Calculated properties

| Compound | Functional | Remark | Result |
|---|---|---|---|
| monoclinic BaBiO3(111)/tetragonal InGaSb2(112) [zincblende (110)] | r2SCAN+rVV10 | - | work of separation per unit area 1.47 J/m²; shortest nearest-neighbour distance across the interface 1.83 Å; potential step due to the interface dipole -0.527 eV |
| tetragonal Nb5Si3(110)/monoclinic Zn3Mo2O9(001) | r2SCAN+rVV10 | this method failed a lab check: work of separation | work of separation per unit area 2.41 J/m² |
| cubic GaP(100)/tetragonal ZnAl2Se4(100) | r2SCAN+rVV10 | - | work of separation per unit area 2.27 J/m²; shortest nearest-neighbour distance across the interface 2.29 Å; potential step due to the interface dipole 0.0152 eV |
| R-3m AgScO2(0001) on I4/mmm BaO2(001) | r2SCAN+rVV10 | - | work of separation per unit area 0.975 J/m²; shortest nearest-neighbour distance across the interface 2.13 Å; potential step due to the interface dipole -0.275 eV |
| orthorhombic Ni3B(010)/cubic Cu(100), lattice match 4 | r2SCAN+rVV10 | - | work of separation per unit area 4.21 J/m²; shortest nearest-neighbour distance across the interface 2.30 Å; ΔΦ (Ni3B relative to Cu) 0.346 eV |
| rhombohedral Ni3S2(10-11)/tetragonal Ba3In2O6(001) | r2SCAN+rVV10 | this method failed a lab check: work of separation | work of separation per unit area 1.39 J/m² |
| Au(111)–NbC(001) (rock salt type) interface | r2SCAN+rVV10 | - | interface separation energy 1.70 J/m²; interface distance d_int 2.68 Å |
| cubic YAg(111)/orthorhombic TiGe2(010) | r2SCAN+rVV10 | - | work of separation per unit area 2.80 J/m²; shortest nearest-neighbour distance across the interface 2.83 Å; ΔΦ (YAg relative to TiGe2) -2.06 eV |
| cubic NbRh3(100)/cubic CdF2(111), lattice match 3 | r2SCAN+rVV10 | this method failed a lab check: work of separation | work of separation per unit area 1.58 J/m² |
| orthorhombic BeO2H2(011)/rhombohedral KSmS2(10-14) | r2SCAN+rVV10 | - | work of separation per unit area 0.637 J/m²; shortest nearest-neighbour distance across the interface 2.09 Å; potential step due to the interface dipole 0.199 eV |
| tetragonal BaCu2O2(100)/hexagonal MoSe2(0001) | r2SCAN+rVV10 | - | work of separation per unit area 0.571 J/m²; shortest nearest-neighbour distance across the interface 2.43 Å; potential step due to the interface dipole -0.656 eV |
| trigonal MgBe2N2(0001)/hexagonal MoTe2(0001) | r2SCAN+rVV10 | - | work of separation per unit area 0.377 J/m²; shortest nearest-neighbour distance across the interface 3.15 Å; potential step due to the interface dipole -0.0290 eV |
| cubic Sc2O3(110)/cubic SiC2N4(110), lattice match 2 | r2SCAN+rVV10 | - | work of separation per unit area 0.246 J/m² |
| hexagonal PdTe(10-10)/cubic FeCo(110) | r2SCAN+rVV10 | - | work of separation per unit area 2.02 J/m²; shortest nearest-neighbour distance across the interface 2.52 Å; ΔΦ (PdTe relative to FeCo) -0.0353 eV |
| cubic Ca(111)/cubic YIr2(111) | r2SCAN+rVV10 | - | work of separation per unit area 2.47 J/m²; shortest nearest-neighbour distance across the interface 2.67 Å; ΔΦ (Ca relative to YIr2) -0.495 eV |
| cubic Li(111)/hexagonal Sm(0001) | r2SCAN+rVV10 | - | work of separation per unit area 1.31 J/m²; shortest nearest-neighbour distance across the interface 2.97 Å; ΔΦ (Li relative to Sm) -0.479 eV |